At the r2SCAN meta-GGA level, NaRu2Si2Sr2 in No. 139 shows a density ρ of 4.17 g/cm3, a formation energy with respect to competing phases of -7 meV atom⁻¹, a cohesive energy of 4.36 eV/atom and a N(EF) of 0.59 per eV per atom.

According to r2SCAN meta-GGA, AlCu2 in No. 178 has a ΔHf of -0.2 eV/atom. In experiments on AlCu2 (γ), the formation enthalpy is -68.9 kJ/mol.

According to r2SCAN meta-GGA, FeMn2Nb2Si in No. 63 has a density ρ of 7.75 g/cm3, a formation energy with respect to competing phases of 6 meV atom⁻¹, a cohesive energy of 5.12 eV/atom and a N(EF) of 0.71 per eV per atom.

According to r2SCAN meta-GGA, Ge2MoNb2(211) surface in No. 127 has a vacuum work function of 4.3 eV.

According to r2SCAN+rVV10, CsCu2Sb(001) surface in No. 90 has a surface energy γ of 0.2 J m⁻².

According to r2SCAN meta-GGA, AuCoHfZn(112) surface in No. 119 has a surface energy γ of 1.7 J m⁻².

According to a fit to the RPA's screening (on r2SCAN's bands), Bi6O8Te in R-3 has a range-separation parameter of 1.18 Å⁻¹.

According to r2SCAN meta-GGA, CdAl2SnAs4 in I-4 has a B0 of 65 GPa.